{"compound": "amorphous InGaZnO4 of low density (4.75 g/cm³)", "system": "O atom (bonded to 1 In, 1 Ga and 1 Zn; 3.42 Å from the defect) at an O vacancy (charge +2; the missing O was bonded to 1 Ga and 2 Zn; nearest metals Ga at 2.5 Å, Zn at 2.8 Å, Zn at 2.9 Å, In at 3.0 Å and Ga at 3.7 Å)", "method": "DFT (r2SCAN)", "remark": "such values missed their lab check; a learned potential made the glass", "¹⁷O quadrupolar coupling constant C_Q [MHz]": 4.88, "asymmetry parameter of the nuclear quadrupole interaction": 0.56}